With vdW-DF-cx, we obtain for the (101) surface of YGeS (P4/nmm) (17.2 Å film) (remark: doubtful) a density of states within about 0.2 eV of the Fermi level of 0.269 states/eV per atom.
With r2SCAN-L, we obtain for cubic Ta4AlS8 (No. 216) (remark: doubtful: it includes the strain energy of another functional's geometry) a formation energy of -1.19 eV/atom.
Calculations on the Cd_Te⁰ defect (site 4 of 7) in triclinic Pb3CdSn3Te7 (No. 1) (28-atom supercell, referenced to the pure elements) with PET-MAD-S 1.6 (machine-learned potential) yield a formation energy of 1.84 eV.
Calculations on a neutral S vacancy (site 6 of 7) in Nb2Sn2S7Se (P3m1) (36-atom cell) with HSE06+D3(BJ) yield a density of states within about 0.4 eV of the Fermi level of 0.241 states/eV per atom.